Formula, System, Functional, Remark, Energy change on moving the solute from a substitutional site in bulk TiSi₂ to the most stable segregation site [eV]
Mn replacing Ti at the (101) twin boundary in C54-phase TiSi₂, "area per solute 0.80 nm², axis convention a < b < c", r²SCAN, not checked against measurements, -0.06